Calculated properties

Compound & Space group & System & Functional & Remark & Result & observed \\
\hline
AgP2 & P21/c & (001) surface, 10.9 Å film & r2SCAN+D4 & - & computed Eg (direct) 0.255 eV & - \\
Ti7WC4 & R3m & - & DFT (r2SCAN) & - & density of states N(E) averaged over approximately EF ± 0.4 eV 0.584 states/eV per atom & - \\
orthorhombic ruthenium diboride & - & Pd at the Ru position, 1 in every 16 substituted & optB88-vdW & - & density of states N(E) averaged over approximately EF ± 0.4 eV 0.288 states/eV per atom & - \\
hcp metallic silver & P6₃/mmc & (0001) face, d_slab = 9.5 Å & EAM (force field) & - & surface energy γ 0.85 J/m^2 & Ag (Fm-3m): mean surface energy 1.14 J/m² (crystal-vapor) \\
SnSi₂Ge & P3m1 & - & DFT (r2SCAN) & - & formation energy from the elements 0.13 eV/atom & - \\
1T-PtSe2 & P-3m1 & sheet, 1 layer & PBE+D3(BJ) & - & ionisation energy 5.64 eV & - \\
NaLuS₂ (sodium lutetium sulfide) & R-3m & (11-20) face, d_slab = 3.9 Å & DFT (r2SCAN) & - & ionisation energy 6.00 eV & - \\
TiSe (titanium(II) selenide) & Pnma & (001) face, d_slab = 12.5 Å & DFT (LDA) & doubtful: it includes the strain energy of another functional's geometry & surface energy γ 1.44 J/m^2 & - \\
Y₂Lu₂S₃O₃ & C2 & - & DFT-PBE & - & mean atomic volume 20.3 Å³/atom & - \\
BiScInSbTe₆ & - & isolated sheet & DFT-PBE & - & formation energy from the elements -0.44 eV/atom & - \\
MgZn2HgSe4 & Pmm2 & - & DFT-PBE & - & ρ 5.346 g/cm^3; average nearest-neighbour interatomic distance 2.534 Å; lattice parameter a 4.181 Å; b lattice parameter 8.331 Å; cell length c 5.988 Å; average distance from Zn to its 4 nearest neighbors 2.503 Å & - \\
LaRu₂P₂ & I4/mmm & (101) face, d_slab = 3.8 Å & DFT (r2SCAN) & doubtful: it includes the strain energy of another functional's geometry & surface energy γ 1.66 J/m^2 & - \\
ZrTiSi₂ & Pmn2₁ & (100) face, d_slab = 5.5 Å & DFT (LDA) & - & electron work function 4.12 eV & - \\
TiMoSi2 & Pmn21 & - & DFT-PBEsol & - & density of states N(E) averaged over approximately EF ± 0.4 eV 0.593 states/eV per atom & - \\
α-germanium(II) selenide & Pnma & isolated sheet, 2-layer slab & r2SCAN+rVV10 & - & harmonic mean of the directional hole effective masses 0.264 m_0 & - \\
MnP-type tungsten monophosphide & - & (001) face, d_slab = 6.2 Å & DFT-PBE & doubtful: it includes the strain energy of another functional's geometry & surface energy γ 2.21 J/m^2 & - \\